Computed values

At the r2SCAN level, Hf2O in Pnnm shows an incompressibility of 183 GPa.
According to a learned potential, quasi-harmonic to first order, on a structure that the potential relaxed and DFT didn't, pentatitanium trisilicide in P6₃/mcm, #193 has a MLIP-predicted c-axis CTE at 300 K of 12.9 ppm/°C. In the lab, it shows a linear thermal expansion coefficient of 16.62 10⁻⁶/K (along c).
According to r2SCAN, TiTa₄Nb₄ in I4/mmm, #139 has a volumetric mass density of 11.77 g/cm^3, a formation energy ΔE_cp relative to the most competing phases of 26 meV atom⁻¹, a cohesive energy of the solid of 6.89 eV per atom and a total density of states (TDOS) at E_F of 1.32 per eV per atom.
At the r2SCAN+U level, Sr₇Cu₈MgO₁₆ in I-4m2, #119 shows a max. atomic moment of 0.54 μ_B and a saturation magnetisation μ_0M_s of 0.00 T.
At the r2SCAN+U level, the (111) surface of Pb2V3O9 in Cc shows a γ_surf of 0.57 J m-2.
According to the study of doping limits (r2SCAN, against HSE06's band edges), CsBi₅S₈ in C2/m, #12 has an n-type doping limit below the conduction band minimum of 0.41 eV.
According to r2SCAN, Ba₃TiIrO₇ in Cmcm, #63 has a formation energy from the elements of -2.69 eV per atom.
At the r2SCAN+rVV10 level, copper shows a net magnetic moment μ of 0.00 μB/atom.